Calculated properties

Y3BiS4Se2 [Pm]
functional: HSE06+D3(BJ)
conduction-band effective mass: 0.65 m₀

Hg2SnGeP4 [I-4]
functional: HSE06
bulk elastic modulus: 72 GPa